Computed values

amorphous SiO<sub>2</sub>/largely crystalline HfO<sub>2</sub> stack with an Tm–Y oxide layer, 50% Tm and 50% Y / r2SCAN with HSE06's opening (remark: a learned potential made the glass; 4f levels left out) / calculated slab band gap: 4.985 eV
lanthanum monogermanide/indium arsenide (001) stack / r²SCAN / specific interfacial energy: -0.58 J/m^2
orthorhombic barium metaplumbate (121)/tetragonal zirconia(100) heterointerface / r2SCAN+rVV10 with HSE06 band edges / valence-band offset (BaPbO<sub>3</sub> minus ZrO<sub>2</sub>): 0.35 eV / conduction-band offset (BaPbO<sub>3</sub> minus ZrO<sub>2</sub>): -4.82 eV
barium tungstate (001) (scheelite type)–rhodium(111) interface / r2SCAN+rVV10 with HSE06 band edges / n-type Schottky barrier height: 2.42 eV
Pnma SrGd2O4(001) on R3m InSe(0001) / r2SCAN+rVV10 / work per unit area to separate the interface into two free surfaces: 0.38 J/m^2 / d<sub>min</sub> (film–substrate): 2.96 Å / dipole-induced potential shift at the interface: -0.22 eV
In<sub>x</sub>Al<sub>1−x</sub>Sb (x = 0.25)/InAs<sub>1−x</sub>Sb<sub>x</sub> (x = 0.25) heterojunction on a (001) InAs substrate / HSE06 + SOC / conduction-band offset (InAs<sub>0.75</sub>Sb<sub>0.25</sub> minus In<sub>0.25</sub>Al<sub>0.75</sub>Sb): -1.283 eV / valence-band offset (In<sub>0.25</sub>Al<sub>0.75</sub>Sb minus InAs<sub>0.75</sub>Sb<sub>0.25</sub>): 0.120 eV / calculated band gap of In<sub>0.25</sub>Al<sub>0.75</sub>Sb: 1.226 eV / calculated band gap of InAs<sub>0.75</sub>Sb<sub>0.25</sub>: 0.063 eV
amorphous Al0.8La0.2O1.5 on GaN / r2SCAN with hybrid band edges (remark: a learned potential made the glass; this method failed a lab check: barrier for electrons) / conduction band offset (Al<sub>0.8</sub>La<sub>0.2</sub>O<sub>1.5</sub> relative to GaN): 2.337 eV
α2-Ti<sub>3</sub>Al(10-10)/monoclinic alumina(100) stack / r2SCAN+rVV10 with HSE06 band edges (remark: this method failed a lab check: a barrier's change between two metals on one substrate) / n-type Schottky barrier height: 1.97 eV / p-type Schottky barrier height: 4.67 eV
a-Si<sub>0.6</sub>Pr<sub>0.4</sub>O<sub>1.8</sub> gate dielectric on gallium nitride / dielectric-dependent PBE0 (remark: a learned potential made the glass; 4f levels left out) / calculated insulator band gap: 7.193 eV
Fm-3m YSb(100) on Pnma NiSi(111) / r2SCAN+rVV10 / work per unit area to separate the interface into two free surfaces: 1.95 J/m^2 / d<sub>min</sub> (film–substrate): 2.49 Å / contact potential difference: -0.44 eV
Ia-3 La2O3(110) on R-3m LiCoO2(10-14) / r2SCAN+rVV10 / work per unit area to separate the interface into two free surfaces: 1.12 J/m^2 / d<sub>min</sub> (film–substrate): 1.94 Å / dipole-induced potential shift at the interface: -1.70 eV
2D heterostructure MoTeS/platinum disulfide / r2SCAN+rVV10 with HSE06 band edges (remark: this method failed a lab check: barrier for holes) / valence-band offset (PtS<sub>2</sub> minus MoTeS): -0.684 eV